First-principles data

ωB97X-D3(BJ) run on homogeneous gas reaction in which Pt(CH3)2 oxidatively adds SiHCl3 to afford PtH(SiCl3)(CH3)2 (remark: a species has a lower, rearranged form; the bond is only partly broken in the product) finished: q(Pt) (Hirshfeld, product) = 0.33 e